Computed values

formula	space group	method	calculated smallest direct gap [eV]
In3Al2P3Sb2	Cm	DFT-PBEsol	0.466